Calculated properties

Q: What does rev-vdW-DF2 give for the reaction Cu(dmap)* → Cu* + dmap* on Al/Cu-terminated η2-CuAl(001) (axes b < c < a) (dmap: 1-dimethylamino-2-propoxide) (remark: the surface itself rearranges; DFT didn't follow the whole path)?
A: The transition-state Cu–N bond length for the bond being broken is 2.79 Å, the magnitude of the TS imaginary frequency with the slab atoms held fixed is 43 cm^-1, the net QTAIM charge on the adsorbate in the transition state is -1.65 e and the ZPE correction to the forward barrier is -0.03 eV.